DFT results

When RuCpEt(CO)2 adsorbed on α-cristobalite SiO2(101) with 4.9 single silanols per nm² (coverage 0.61 per nm², intact) is calculated with r²SCAN+rVV10 (remark: this method missed its lab check), the energy of adsorption, negative when adsorption is favorable is -0.78 eV.
We ran r²SCAN+rVV10 on Ca:ZrO2 in the antipolar Pbca phase, 3.12 cation% Ca, with compensating V_O on 1.56% of O sites (stress-free, one quasi-random Zr31CaO63 cell) and found that its cell volume normalised by the number of cation sites is 33.84 Å³.
When a Si interstitial (Si_i) in beta-silicon nitride (net spin 0 μB at charge 0 and 1 μB at charge -1) is calculated with hybrid DFT (HSE06) (remark: the spin is unsure; a lower electronic state was found; one vibration describes it poorly; from an extrapolated curve; such barriers missed their lab check, and real ones can be far lower), the classical electron-capture energy barrier from the crossing of the configuration-coordinate curves, initial charge 0 is 0.02 eV.
When a vacancy–La defect pair (V_O–La_Hf) in monoclinic hafnia (on the O site with 3 Hf neighbours at a mean 2.08 Å, net spin 1 μB at charge 0 and 0 μB at charge -1) is calculated with HISS (remark: such values missed their lab check), the ΔE_rel at q = 0, initial geometry q = -1 is 1.02 eV, the Huang-Rhys parameter for charge state 0, from the relaxed geometry of charge state -1 is 29, the accepting-mode phonon energy ħΩ for charge state 0, along the 0/-1 configuration coordinate is 28 meV, the ΔE_rel at q = -1, initial geometry q = 0 is 0.97 eV, the Huang-Rhys parameter for charge state -1, from the relaxed geometry of charge state 0 is 29 and the accepting-mode phonon energy ħΩ for charge state -1, along the 0/-1 configuration coordinate is 27 meV.
When a Ga atom (bonded to 4 O; 3.44 Å from the defect) at an O vacancy (charge +2; the missing O was bonded to 1 In, 1 Ga and 2 Zn; nearest metals Zn at 1.9 Å, Ga at 2.4 Å, Zn at 2.5 Å, In at 2.6 Å and Ga at 3.4 Å) in amorphous InGaZnO4 is calculated with DFT (r2SCAN) (remark: not checked against measurements; a learned potential made the glass; includes a lasting rearrangement of the glass; without the cell's charged background, about 0.2 eV higher per unit of positive charge; with the core hole its sign may differ), the Ga 1s XPS binding energy shift (initial-state approximation) referenced to the mean of all Ga sites in the defect-free film is -0.01 eV and the change in the atom's initial-state Ga 1s binding energy on introducing the defect is 0.11 eV.
We ran transition-state theory on optB88-vdW//r²SCAN+rVV10 on the reaction [C4H12NSi]* + Mo(PhEt)2 → [C4H12NSi]Mo(PhEt)* + PhEt (Mo(PhEt)2 = bis(ethylbenzene)molybdenum) at a full inhibitor layer of bis(dimethylamino)dimethylsilane (bound by SiMe2(NMe2)2 + H* → SiC4H12N* + C2H7N; 1.8 per nm²) on amorphous Al2O3 with 7.2 OH/nm² (1.11 nm² cell, gas at 10 Pa) (remark: not checked against measurements; crowded by its periodic images; from a constrained structure, not a true saddle; one patch of a glass that a learned potential made; the slab has a lower form; with estimated vibrations) and found that its k_B T² d ln k/dT for the reaction from the adsorbed state at 250 °C is 2.03 eV and its log10(k/s⁻¹) from the adsorbed state at 250 °C is -7.3.
When the initial uptake of MoO2Cl2 after the inhibitor butanethiol (100 Pa; a layer with a one-molecule gap in each cell wherever it stays) on pristine TiC(100) against an amorphous HfO2 surface carrying 6.7 OH groups per nm² (precursor at 10 Pa) is calculated with transition-state theory on rev-vdW-DF2//r²SCAN+rVV10 (no better than guessing on published processes) (remark: this method missed its lab check on sticking probabilities; first steps on ideal surfaces, not a film's selectivity; one patch of a glass that a learned potential made; the limits are for a further step that takes 1 s or no time; this approach missed its lab check on selectivity), the lower limit of log10 of the uptake rate on TiC(100) over that on HfO2 at 250 °C is 0.0 and the upper limit of log10 of the uptake rate on TiC(100) over that on HfO2 at 250 °C is 1.2.
We ran rev-vdW-DF2 on Ru(tmm) adsorbed on Al-terminated RuAl(100) precovered with 1.9 tmm per nm² (1.07 nm² cell, tmm: trimethylenemethane) (remark: this method missed its lab check on clean surfaces) and found that its formation energy relative to Ru(s), CH4(g) and H2(g) is 3.93 eV and its shift in adsorption energy vs. the clean surface (positive if weaker) is -0.07 eV.